Computed values

When rhombohedral LaOF is calculated with DD-r²SCANH with spin-orbit coupling, the excess of the least direct gap over the band gap by DD-r2SCANH is 0.00 eV. We ran DD-r²SCANH with spin-orbit coupling on ThNCl [P4/nmm] and found that its excess of the least direct gap over the band gap by DD-r2SCANH is 0.31 eV. We ran DD-r²SCANH with spin-orbit coupling on RbCaAs [P4/nmm] and found that its excess of the least direct gap over the band gap by DD-r2SCANH is 0.14 eV. We ran DD-r²SCANH with spin-orbit coupling on RbHS [P21/m] and found that its excess of the least direct gap over the band gap by DD-r2SCANH is 0.00 eV. When KAu(BrO3)4 [P1] is calculated with DD-r²SCANH with spin-orbit coupling, the excess of the least direct gap over the band gap by DD-r2SCANH is 0.02 eV. We ran DD-r²SCANH on KPO3 [P21/c] and found that its excess of the least direct gap over the band gap by DD-r2SCANH is 0.00 eV. When Rb2Sn2O3 [R-3m] is calculated with DD-r²SCANH with spin-orbit coupling, the excess of the least direct gap over the band gap by DD-r2SCANH is 0.00 eV. We ran DD-r²SCANH with spin-orbit coupling on LiInRh4O8 [F-43m] and found that its excess of the least direct gap over the band gap by DD-r2SCANH is 0.00 eV. We ran DD-r²SCANH with spin-orbit coupling on RbHSe [P2_1/m] and found that its excess of the least direct gap over the band gap by DD-r2SCANH is 0.00 eV. When RbBr5 [P6_3/mmc] is calculated with DD-r²SCANH with spin-orbit coupling, the excess of the least direct gap over the band gap by DD-r2SCANH is 0.00 eV. When La3PSe3 [Pm-3m] is calculated with DD-r²SCANH with spin-orbit coupling, the excess of the least direct gap over the band gap by DD-r2SCANH is 0.29 eV. When NaLi3Zn2Cl8 [R-3m] is calculated with DD-r²SCANH with spin-orbit coupling, the excess of the least direct gap over the band gap by DD-r2SCANH is 0.00 eV.